[r2SCAN, against HSE06's band edges] V8BaO21 (space group P-1, no. 2), Rh dopant on a vanadium site (Rh_{V}): defect's donor level, below the conduction-band bottom = 1.59 eV, defect's acceptor level, above the valence-band top = 1.97 eV, defect's deepest level, from the nearer band edge = 0.83 eV, peak of the defect's emission = 1.12 eV, defect's classical barrier to capture = 0.67 eV
[r2SCAN, against HSE06's band edges] wurtzite gallium nitride, Au interstitial (Au_{i}): defect's donor level, below the conduction-band bottom = 0.52 eV, defect's deepest level, from the nearer band edge = 0.52 eV
[r2SCAN+rVV10, against HSE06's band edges] Ag3SbSe2S2 (space group C2, no. 5), Ni interstitial (Ni_{i}): defect's donor level, below the conduction-band bottom = 0.26 eV, defect's deepest level, from the nearer band edge = 0.44 eV
[a hydrogen-like model (on r2SCAN's band mass)] La3Ga5O12 (space group Ia-3d), interstitial Al (remark: a hydrogen-like estimate): defect's donor level, below the conduction-band bottom = 0.03 eV